First-principles data

Task: estimate the HSE06 hybrid DFT result for N on Si's site next to interstitial O in diamond cubic Si (Fd-3m) (charge 0, spin 1/2, about C1 symmetry, nucleus: Si with 4 Si at 2.35 to 2.36 Å, 5.81 Å from the atom with the most spin).
Answer: ∫(ρ↑ − ρ↓) dV over the atom's Voronoi cell 0.018 electrons, atomic s spin population ρs (PAW sphere) 0.002 electrons and PAW-sphere p spin population of the atom 0.006 electrons

Q: What does PBEsol on HSE06 geometries give for the arsenic-vacancy pair (As_Si–V_Si) in 4H-SiC (4H polytype, charge -2, spin 1/2, on the quasi-cubic site of Si and the quasi-cubic site of Si, about C1 symmetry, nucleus: Si with 4 C at 1.84 to 1.90 Å, 1.84 Å from the atom with the most spin)?
A: The ∫(ρ↑ − ρ↓) dV over the atom's Voronoi cell is 0.016 electrons.